formula & space group & functional & per-atom electron population of the occupied Te(5p) states & centroid of the occupied Te 5p PDOS (E$_{VBM}$ = 0) [eV] \\
\hline
K$_2$NiTe$_2$ & No. 71 & r2SCAN+rVV10 & 4.8 & -2.44 \\